With HISS, we obtain for a hafnium self-interstitial in monoclinic hafnium dioxide in P2_1/c (total magnetic moment 0 μB for q = +2 and 1 μB for q = +1) (remark: a lower electronic state was found; such values missed their lab check) an emission width at 0 K (electron capture at charge +2) of 0.46 eV.